Calculations on outward diffusion of F at the Si-terminated C49-TiSi<sub>2</sub>(021) surface (axes a < c < b, 1.2 F atoms/nm², from its most stable site up to 2.37 Å deep to that on the surface) with BEEF-vdW + harmonic transition-state theory on rescaled rev-vdW-DF2 geometries and vibrations (remark: not checked against measurements; the real surface would probably be partly covered by its own adatoms; a host atom moved far off its site; metastable, as a structure with a displaced host atom lies lower) yield a log10 of the rate constant in s⁻¹ (200 °C) of 9.9, a log10 of the rate constant in s⁻¹ (300 °C) of 10.4 and a log10 of the rate constant in s⁻¹ (400 °C) of 10.8.